surface reaction Ru(CH2CHCHCH2)(CO)3_ads → Ru(CH2CHCHCH)(CO)3_ads + H_ads on Ru(0001) with 1.9 × 10¹⁴ cm⁻² of preadsorbed CH2CHCHCH2, 1.59 nm² surface supercell by harmonic transition-state theory on rev-vdW-DF2 (remark: this method missed its lab check on clean surfaces' barriers; may be too fast, as any rise to the separated fragments isn't counted) → log10 of the reactive sticking probability at 300 °C, assuming no blocking by the layer 0.0
amorphous In-Ga-O with In:Ga = 1:2, O atom (bonded to 1 In and 2 Ga; 2.93 Å from the defect) at an O vacancy holding two H (charge +2; as one H on metal and a hydroxyl; the missing O was bonded to 1 In and 2 Ga; nearest metals Ga at 1.9 Å, In at 2.2 Å, Ga at 2.5 Å, Ga at 2.8 Å and Ga at 3.6 Å) by LAK on r2SCAN geometries (remark: such values missed their lab check; a learned potential made the glass) → oxygen-17 quadrupolar coupling C_Q 4.73 MHz